## Sc$_2$AlC (P6$_3$/mmc)
MACE-MPA-0 (machine-learned potential) results
enthalpy of formation: -0.46 eV atom⁻¹

## HfZrTiS₂Se₄ (Cm, #8)
HSE06+D3(BJ) results
remark: doubtful: it includes the strain energy of another functional's geometry
enthalpy of formation: -1.54 eV atom⁻¹

## In$_4$Al$_2$NSbAs$_4$ (Pm)
mBEEF results
remark: doubtful: it includes the strain energy of another functional's geometry
enthalpy of formation: -0.23 eV atom⁻¹

## Ti$_3$NbAl$_4$ (C2/m)
PBEsol results
enthalpy of formation: -0.40 eV atom⁻¹